Calculated properties

| crystal | space group | system | functional | remark | surface energy per unit area [J m-2] |
|---|---|---|---|---|---|
| Co4Pt5Cu | P4/mmm | (110) surface, 7.6 Å film | PBEsol | - | 2.50 |
| CaHgO2 | P63/mmc | (11-20) surface, 5.3 Å film | HISS | doubtful: it includes the strain energy of another functional's geometry | 0.65 |
| francium copper oxide FrCuO | Cmcm, orthorhombic | (100) surface plane, 6.1 Å film | PBEsol | - | 0.16 |
| scandium vanadium boride ScV<sub>2</sub>B<sub>6</sub> | P6/mmm, hexagonal | (10-10) surface plane, 9.1 Å film | HSE06 | doubtful: it includes the strain energy of another functional's geometry | 4.22 |